Calculated properties

compound & symmetry & theory & volume [Å³ per atom] \\
\hline
monoclinic PO$_2$Cl$_3$ & Pc, monoclinic & r²SCAN+D4 & 24 \\
orthorhombic La$_2$YGe$_6$ & Cmmm, orthorhombic & r²SCAN & 23 \\